compound; space group; functional; result
YNb2Ru3; P4/mmm, #123; OFR2; N(E) within ~0.2 eV of E_F 0.908 states/eV per atom
AlMo5; Cmmm, #65; PET-OMat-S (machine-learned potential); bulk elastic modulus 210 GPa